According to r²SCAN, Al diffusion along the Σ13 (31-40)[0001] symmetric tilt grain boundary in hcp Ru (remark: this method missed its lab check) has a total activation energy for diffusion along [0001] of 2.76 eV, a total activation energy for diffusion along [5-720] of 2.90 eV, a change in diffusion activation energy from bulk to boundary (direction of lowest activation energy) of -1.99 eV and a lowest grain-boundary diffusion activation energy relative to bulk, including the segregation energy of -2.73 eV.
According to r²SCAN, F diffusion along the Σ17 (530)[001] symmetric tilt grain boundary in bcc Mo (remark: this method missed its lab check) has a total activation energy for diffusion along [001] of 0.80 eV, a total activation energy for diffusion along [3-50] of 1.46 eV, a change in diffusion activation energy from bulk to boundary (direction of lowest activation energy) of 0.23 eV and a lowest grain-boundary diffusion activation energy relative to bulk, including the segregation energy of -2.14 eV.